Simulation summary

Ba-doped tetragonal (P42/nmc) ZrO2 with Ba on 3.12% of cation sites and compensating vacancies on 1.56% of O sites, clamped to the polar phase's (001) plane at -2% biaxial strain, in its own lowest orientation, one quasi-random Zr31BaO63 cell; DFT (LDA) (remark: not checked against measurements); smallest of the three pseudocubic lattice parameters: 4.917 Å; intermediate edge length of the pseudocubic cell: 5.127 Å; maximum pseudocubic lattice parameter: 5.155 Å
monoclinic P21/c Hf0.5Zr0.5O2 co-doped with Ca (6.25%) and W (6.25%) on the cation sublattice, stress-free, one quasi-random Hf14Zr14Ca2W2O64 cell; DFT (LDA) (remark: not checked against measurements); smallest of the three pseudocubic lattice parameters: 5.074 Å; intermediate edge length of the pseudocubic cell: 5.166 Å; maximum pseudocubic lattice parameter: 5.221 Å
vacancy-compensated Ba-doped HfO2 (monoclinic, P21/c) with 3.12% Ba on cation sites and 1.56% vacancies on O sites, clamped to the polar phase's (111) plane at +1% biaxial strain, in its own lowest orientation, one quasi-random Hf31BaO63 cell; DFT (LDA) (remark: not checked against measurements); smallest of the three pseudocubic lattice parameters: 4.876 Å; intermediate edge length of the pseudocubic cell: 5.039 Å; maximum pseudocubic lattice parameter: 5.249 Å
tetragonal (P42/nmc) ZrO2 with Y on 12.5% of the cation sites, Si on 6.25% of the cation sites and compensating vacancies on 3.12% of the O sites, stress-free, one quasi-random Zr26Y4Si2O62 cell; DFT (LDA) (remark: not checked against measurements); smallest of the three pseudocubic lattice parameters: 5.055 Å; intermediate edge length of the pseudocubic cell: 5.086 Å; maximum pseudocubic lattice parameter: 5.089 Å
vacancy-compensated Ga-doped Hf0.5Zr0.5O2 (monoclinic, P21/c) with 12.5% Ga on cation sites and 3.12% vacancies on O sites, clamped to the polar phase's (001) plane at +2% biaxial strain, in its own lowest orientation, one quasi-random Hf14Zr14Ga4O62 cell; DFT (LDA) (remark: not checked against measurements); smallest of the three pseudocubic lattice parameters: 5.055 Å; intermediate edge length of the pseudocubic cell: 5.074 Å; maximum pseudocubic lattice parameter: 5.296 Å
Sc-doped tetragonal (P42/nmc) Hf0.5Zr0.5O2 with Sc on 6.25% of cation sites and compensating vacancies on 1.56% of O sites, clamped to the polar phase's (111) plane at -3% biaxial strain, in its own lowest orientation, one quasi-random Hf15Zr15Sc2O63 cell; r²SCAN+rVV10 (remark: not checked against measurements; the tetragonal cell is distorted, and is tetragonal only on average); smallest of the three pseudocubic lattice parameters: 5.110 Å; intermediate edge length of the pseudocubic cell: 5.117 Å; maximum pseudocubic lattice parameter: 5.246 Å
vacancy-compensated Ni-doped ZrO2 (monoclinic, P21/c) with 3.12% Ni on cation sites and 1.56% vacancies on O sites, stress-free, one quasi-random Zr31NiO63 cell; DFT-PBEsol (remark: not checked against measurements); smallest of the three pseudocubic lattice parameters: 5.133 Å; intermediate edge length of the pseudocubic cell: 5.193 Å; maximum pseudocubic lattice parameter: 5.307 Å
Gd,Ce-codoped m-ZrO2 (P21/c), 6.25% Gd and 3.12% Ce per cation site, compensating V_O on 1.56% of O sites, stress-free, one quasi-random Zr29Gd2CeO63 cell; DFT-HSE06 (remark: not checked against measurements); smallest of the three pseudocubic lattice parameters: 5.182 Å; intermediate edge length of the pseudocubic cell: 5.225 Å; maximum pseudocubic lattice parameter: 5.343 Å
monoclinic P21/c Hf0.5Zr0.5O2 co-doped with Ge (3.12%) and Ti (3.12%) on the cation sublattice, stress-free, one quasi-random Hf15Zr15GeTiO64 cell; DFT-r2SCAN (remark: not checked against measurements); smallest of the three pseudocubic lattice parameters: 5.118 Å; intermediate edge length of the pseudocubic cell: 5.164 Å; maximum pseudocubic lattice parameter: 5.325 Å
Ce-doped monoclinic ZrO2 (P21/c) with 6.25% of cation sites substituted, clamped to the polar phase's (001) plane at 0% biaxial strain, in its own lowest orientation, one quasi-random Zr30Ce2O64 cell; DFT-r2SCAN (remark: not checked against measurements); smallest of the three pseudocubic lattice parameters: 5.098 Å; intermediate edge length of the pseudocubic cell: 5.305 Å; maximum pseudocubic lattice parameter: 5.334 Å
non-polar orthorhombic HfO2 (space group Pbcn) doped with 6.25 cat.% Si, clamped to the polar phase's (001) plane at +3% biaxial strain, in its own lowest orientation, one quasi-random Hf30Si2O64 cell; DFT-PBEsol (remark: not checked against measurements); smallest of the three pseudocubic lattice parameters: 4.929 Å; intermediate edge length of the pseudocubic cell: 5.137 Å; maximum pseudocubic lattice parameter: 5.423 Å
tetragonal (P42/nmc) ZrO2 with Ga on 12.5% of the cation sites and compensating vacancies on 3.12% of the O sites, clamped to the polar phase's (111) plane at -2% biaxial strain, in its own lowest orientation, one quasi-random Zr28Ga4O62 cell; DFT (LDA) (remark: not checked against measurements; the tetragonal cell is distorted, and is tetragonal only on average); smallest of the three pseudocubic lattice parameters: 5.009 Å; intermediate edge length of the pseudocubic cell: 5.044 Å; maximum pseudocubic lattice parameter: 5.090 Å
antipolar orthorhombic (Pbca) Hf0.5Zr0.5O2 co-doped with 6.25 cat.% Lu and 6.25 cat.% Ta, stress-free, one quasi-random Hf14Zr14Lu2Ta2O64 cell; DFT-PBEsol (remark: not checked against measurements); smallest of the three pseudocubic lattice parameters: 5.008 Å; intermediate edge length of the pseudocubic cell: 5.063 Å; maximum pseudocubic lattice parameter: 5.232 Å
vacancy-compensated Sr-doped ZrO2 (monoclinic, P21/c) with 6.25% Sr on cation sites and 3.12% vacancies on O sites, stress-free, one quasi-random Zr30Sr2O62 cell; DFT (LDA) (remark: not checked against measurements); smallest of the three pseudocubic lattice parameters: 5.117 Å; intermediate edge length of the pseudocubic cell: 5.187 Å; maximum pseudocubic lattice parameter: 5.274 Å
tetragonal (P42/nmc) ZrO2 co-doped with 6.25 at.% Sc and 3.12 at.% Mo (cation basis), stress-free, one quasi-random Zr29Sc2MoO64 cell; DFT-r2SCAN (remark: not checked against measurements); smallest of the three pseudocubic lattice parameters: 5.091 Å; intermediate edge length of the pseudocubic cell: 5.092 Å; maximum pseudocubic lattice parameter: 5.218 Å
Gd,Ti-codoped m-ZrO2 (P21/c), 6.25% Gd and 3.12% Ti per cation site, compensating V_O on 1.56% of O sites, stress-free, one quasi-random Zr29Gd2TiO63 cell; r²SCAN+rVV10 (remark: not checked against measurements); smallest of the three pseudocubic lattice parameters: 5.160 Å; intermediate edge length of the pseudocubic cell: 5.236 Å; maximum pseudocubic lattice parameter: 5.303 Å
Ti-doped monoclinic HfO2 (P21/c) with 3.12% of cation sites substituted, stress-free, one quasi-random Hf31TiO64 cell; r²SCAN+rVV10 (remark: not checked against measurements); smallest of the three pseudocubic lattice parameters: 5.081 Å; intermediate edge length of the pseudocubic cell: 5.175 Å; maximum pseudocubic lattice parameter: 5.256 Å
tetragonal (P42/nmc) ZrO2 with Ti on 12.5% of the cation sites, stress-free, one quasi-random Zr28Ti4O64 cell; DFT-HSE06 (remark: not checked against measurements; the tetragonal cell is distorted, and is tetragonal only on average); smallest of the three pseudocubic lattice parameters: 5.048 Å; intermediate edge length of the pseudocubic cell: 5.060 Å; maximum pseudocubic lattice parameter: 5.248 Å
polar orthorhombic Hf0.5Zr0.5O2 (space group 29) with cation-site Gd at 6.25% and compensating O vacancies on 1.56% of the O sublattice, clamped to the polar phase's (111) plane at +1% biaxial strain, in its own lowest orientation, one quasi-random Hf15Zr15Gd2O63 cell; DFT-PBEsol (remark: not checked against measurements); smallest of the three pseudocubic lattice parameters: 5.075 Å; intermediate edge length of the pseudocubic cell: 5.108 Å; maximum pseudocubic lattice parameter: 5.276 Å
Y-doped tetragonal (P42/nmc) ZrO2 with Y on 6.25% of cation sites and compensating vacancies on 1.56% of O sites, clamped to the polar phase's (001) plane at 0% biaxial strain, in its own lowest orientation, one quasi-random Zr30Y2O63 cell; DFT (LDA) (remark: not checked against measurements); smallest of the three pseudocubic lattice parameters: 5.032 Å; intermediate edge length of the pseudocubic cell: 5.035 Å; maximum pseudocubic lattice parameter: 5.220 Å
antipolar orthorhombic (Pbca) ZrO2 with Ba on 9.38% of the cation sites and compensating vacancies on 4.69% of the O sites, stress-free, one quasi-random Zr29Ba3O61 cell; DFT-PBEsol (remark: not checked against measurements); smallest of the three pseudocubic lattice parameters: 5.060 Å; intermediate edge length of the pseudocubic cell: 5.183 Å; maximum pseudocubic lattice parameter: 5.281 Å
Er-doped tetragonal (P42/nmc) HfO2 with Er on 6.25% of cation sites and compensating vacancies on 1.56% of O sites, clamped to the polar phase's (001) plane at -2% biaxial strain, in its own lowest orientation, one quasi-random Hf30Er2O63 cell; DFT-PBEsol (remark: not checked against measurements); smallest of the three pseudocubic lattice parameters: 4.931 Å; intermediate edge length of the pseudocubic cell: 5.109 Å; maximum pseudocubic lattice parameter: 5.135 Å
monoclinic (P21/c) Hf0.5Zr0.5O2 with Al on 12.5% of the cation sites and compensating vacancies on 3.12% of the O sites, clamped to the polar phase's (001) plane at 0% biaxial strain, in its own lowest orientation, one quasi-random Hf14Zr14Al4O62 cell; DFT-PBEsol (remark: not checked against measurements); smallest of the three pseudocubic lattice parameters: 4.995 Å; intermediate edge length of the pseudocubic cell: 5.218 Å; maximum pseudocubic lattice parameter: 5.232 Å
antipolar orthorhombic (Pbca) HfO2 with Zr on 25% of the cation sites, with the dopants filling adjacent cation planes in turn, normal to the polar phase's c axis, stress-free, Hf24Zr8O64 cell; r²SCAN+rVV10; smallest of the three pseudocubic lattice parameters: 5.002 Å; intermediate edge length of the pseudocubic cell: 5.057 Å; maximum pseudocubic lattice parameter: 5.229 Å
Mn-doped tetragonal (P42/nmc) Hf0.5Zr0.5O2 with Mn on 6.25% of cation sites and compensating vacancies on 3.12% of O sites, stress-free, one quasi-random Hf15Zr15Mn2O62 cell; DFT (LDA) (remark: not checked against measurements); smallest of the three pseudocubic lattice parameters: 5.021 Å; intermediate edge length of the pseudocubic cell: 5.024 Å; maximum pseudocubic lattice parameter: 5.089 Å
vacancy-compensated Mg-doped Hf0.5Zr0.5O2 (monoclinic, P21/c) with 6.25% Mg on cation sites and 3.12% vacancies on O sites, clamped to the polar phase's (111) plane at +2% biaxial strain, in its own lowest orientation, one quasi-random Hf15Zr15Mg2O62 cell; r²SCAN+rVV10 (remark: not checked against measurements); smallest of the three pseudocubic lattice parameters: 4.964 Å; intermediate edge length of the pseudocubic cell: 5.129 Å; maximum pseudocubic lattice parameter: 5.292 Å
tetragonal (P42/nmc) HfO2 with Mg on 3.12% of the cation sites and compensating vacancies on 1.56% of the O sites, clamped to the polar phase's (001) plane at +1% biaxial strain, in its own lowest orientation, one quasi-random Hf31MgO63 cell; DFT-PBEsol (remark: not checked against measurements; the tetragonal cell is distorted, and is tetragonal only on average); smallest of the three pseudocubic lattice parameters: 5.037 Å; intermediate edge length of the pseudocubic cell: 5.066 Å; maximum pseudocubic lattice parameter: 5.273 Å
In-doped tetragonal (P42/nmc) ZrO2 with In on 6.25% of cation sites and compensating vacancies on 1.56% of O sites, clamped to the polar phase's (001) plane at -2% biaxial strain, in its own lowest orientation, one quasi-random Zr30In2O63 cell; DFT-r2SCAN (remark: not checked against measurements); smallest of the three pseudocubic lattice parameters: 4.978 Å; intermediate edge length of the pseudocubic cell: 5.138 Å; maximum pseudocubic lattice parameter: 5.180 Å
Si-doped monoclinic Hf0.5Zr0.5O2 (P21/c) with 3.12% of cation sites substituted, stress-free, one quasi-random Zr16Hf15SiO64 cell; r²SCAN+rVV10 (remark: not checked against measurements); smallest of the three pseudocubic lattice parameters: 5.105 Å; intermediate edge length of the pseudocubic cell: 5.169 Å; maximum pseudocubic lattice parameter: 5.313 Å
Sn:HfO2 in the antipolar Pbca phase, 3.12 cation% Sn, stress-free, one quasi-random Hf31SnO64 cell; r²SCAN+rVV10 (remark: not checked against measurements); smallest of the three pseudocubic lattice parameters: 4.991 Å; intermediate edge length of the pseudocubic cell: 5.048 Å; maximum pseudocubic lattice parameter: 5.218 Å
tetragonal (P42/nmc) ZrO2 with Ge on 6.25% of the cation sites, stress-free, one quasi-random Zr30Ge2O64 cell; r²SCAN+rVV10 (remark: not checked against measurements); smallest of the three pseudocubic lattice parameters: 5.068 Å; intermediate edge length of the pseudocubic cell: 5.076 Å; maximum pseudocubic lattice parameter: 5.201 Å
monoclinic P21/c Hf0.5Zr0.5O2 co-doped with La (6.25%) and Ta (6.25%) on the cation sublattice, clamped to the polar phase's (001) plane at -2% biaxial strain, in its own lowest orientation, one quasi-random Hf14Zr14La2Ta2O64 cell; DFT-PBEsol (remark: not checked against measurements); smallest of the three pseudocubic lattice parameters: 4.970 Å; intermediate edge length of the pseudocubic cell: 5.158 Å; maximum pseudocubic lattice parameter: 5.415 Å